Simulation summary

MoSn<sub>2</sub> (P6<sub>2</sub>22), r2SCAN structure by r2SCAN+SOC + Boltzmann transport with a constant mean free path (remark: not checked against measurements) -> transverse orbital magnetoresistance Δρ/ρ (averaged over three axes, with field times mean free path at 100 T nm) 2.3 %, transverse orbital magnetoresistance Δρ/ρ (averaged over three axes, with field times mean free path at 1000 T nm) 73 %, longitudinal orbital magnetoresistance Δρ/ρ (averaged over three axes, with field times mean free path at 100 T nm) 0.81 %, longitudinal orbital magnetoresistance Δρ/ρ (averaged over three axes, with field times mean free path at 1000 T nm) 16 %
the gas-phase dissociation Rh(CNMe) → Rh + CNMe, CNMe: methyl isocyanide by PBE0-D3(BJ)//ωB97X-D3(BJ) (remark: not checked against measurements; a ground state's spin is unsure; an atom's spin-orbit lowering may be too small) -> bond dissociation energy at 0 K 2.14 eV
amorphous In-Ga oxide (In:Ga = 2:1), O atom (bonded to 3 Ga; to 1 In and 2 Ga without the defect; 3.14 Å from the defect) at interstitial H (charge -1; as a hydroxyl; nearest metals Ga at 2.4 Å, In at 2.7 Å, In at 2.8 Å, In at 2.8 Å and In at 3.2 Å) by HSE06 on r2SCAN geometries (remark: such values missed their lab check; a learned potential made the glass; it may ionize in a larger cell; metals trap two of the electrons, and in HSE06 such forms are almost never as stable as charge +1) -> quadrupole coupling C_Q of ¹⁷O 5.44 MHz
InP (F-43m) with Te on 1.56% of the P sites (3.1×10²⁰ cm⁻³), periodic array of neutral dopants, at the undoped r2SCAN+rVV10 lattice, no spin-orbit coupling by r2SCAN (remark: the same calculation in HSE06 missed its lab check; the sampled k-points may miss some valleys) -> rise of the absorption edge (undoped host with as many electrons in jellium) 0.887 eV, optical effective mass (undoped host with as many electrons in jellium) 0.258 m_e, unscreened plasma energy (undoped host with as many electrons in jellium) 1.28 eV